First-principles data

[DFT (PBEsol)] Na₂LiNi₃O₆ (P1̄), (001) surface plane, 12.4 Å slab (remark: doubtful): average DOS within approximately ±0.2 eV of the Fermi level = 0.211 states/eV per atom, spin polarization P close to the Fermi level = 95.24 %
[GFN1-xTB (tight binding)] Zr₄S₆TeSe, two-dimensional structure (remark: doubtful): conduction-band effective mass = 1.33 mₑ
[MACE-MPA-0 (machine-learned potential)] VCrPt4 (C2/m), (100) surface, 16.8 Å film (remark: not the ground state): surface energy per unit area = 2.04 J/m2
[PBE0@PBE] CsNa2BO3, (100) film, about 9 Å thick, with S for the outermost O: calculated direct gap E_g,dir = 3.856 eV